Simulation summary

With HSE06, we obtain for Mg and Ta co-doped wurtzite GaN (25% and 12.5% of cation sites, respectively) (stress-free, one quasi-random Ga30Mg12Ta6N48 cell) (remark: not checked against measurements) a clamped static relative permittivity perpendicular to the c axis of 10.06 and a static k value along c at fixed strain of 11.79.
Calculations on wurtzite Al0.75Sc0.25N with Hf on 6.25% of the cation sites and compensating vacancies on 2.08% of the cation sites ((0001) film at 0% biaxial strain, one quasi-random Al32Sc12Hf3N48 cell) with r²SCAN (remark: not checked against measurements) yield a clamped static relative permittivity perpendicular to the c axis of 9.49 and a static k value along c at fixed strain of 14.98.
With r²SCAN, we obtain for wurtzite AlN doped with 33.3% Gd on the cation sites ((0001) film at -1% biaxial strain, one quasi-random Al32Gd16N48 cell) (remark: not checked against measurements) a clamped static relative permittivity perpendicular to the c axis of 10.82 and a static k value along c at fixed strain of 13.28.
With HSE06, we obtain for wurtzite Al0.75Sc0.25N doped with 25% Ga on the cation sites (stress-free, one quasi-random Al24Sc12Ga12N48 cell) a clamped static relative permittivity perpendicular to the c axis of 9.29 and a static k value along c at fixed strain of 11.81.
With PBEsol, we obtain for wurtzite GaN doped with 8.33% Sc on the cation sites ((0001) film at -1% biaxial strain, one quasi-random Ga44Sc4N48 cell) (remark: not checked against measurements) a clamped static relative permittivity perpendicular to the c axis of 10.16 and a static k value along c at fixed strain of 11.52.
With r²SCAN, we obtain for w-ZnO with 25% Mg on the cation sublattice, ordered as complete columns parallel to c (stress-free, Zn36Mg12O48 cell) (remark: not checked against measurements) a clamped static relative permittivity perpendicular to the c axis of 7.66 and a static k value along c at fixed strain of 8.57.
Calculations on wurtzite Al0.75Sc0.25N with Gd on 12.5% of the cation sites (stress-free, one quasi-random Al30Sc12Gd6N48 cell) with PBEsol yield a clamped static relative permittivity perpendicular to the c axis of 10.74 and a static k value along c at fixed strain of 15.27.
Calculations on wurtzite GaN with Ca on 12.5% of the cation sites and Zr on 12.5% of the cation sites (stress-free, one quasi-random Ga36Ca6Zr6N48 cell) with r²SCAN (remark: not checked against measurements) yield a clamped static relative permittivity perpendicular to the c axis of 11.19 and a static k value along c at fixed strain of 13.37.
With LDA, we obtain for wurtzite GaN with Zn on 8.33% of the cation sites and Ti on 8.33% of the cation sites ((0001) film at -2% biaxial strain, one quasi-random Ga40Zn4Ti4N48 cell) (remark: not checked against measurements) a clamped static relative permittivity perpendicular to the c axis of 10.24 and a static k value along c at fixed strain of 12.12.
With PBEsol, we obtain for wurtzite GaN with Sb on 8.33% of the cation sites (stress-free, one quasi-random Ga44Sb4N48 cell) (remark: not checked against measurements; the gap is narrow, which makes responses unsure) a clamped static relative permittivity perpendicular to the c axis of 13.71 and a static k value along c at fixed strain of 15.24.
Calculations on Mg and Hf co-doped wurtzite Al0.67Sc0.33N (2.08% and 2.08% of cation sites, respectively) (stress-free, one quasi-random Al30Sc16HfMgN48 cell) with HSE06 yield a clamped static relative permittivity perpendicular to the c axis of 9.31 and a static k value along c at fixed strain of 13.22.
With r2SCAN+rVV10, we obtain for wurtzite GaN doped with 4.17% Dy on the cation sites (stress-free, one quasi-random Ga46Dy2N48 cell) (remark: not checked against measurements) a clamped static relative permittivity perpendicular to the c axis of 9.82 and a static k value along c at fixed strain of 10.92.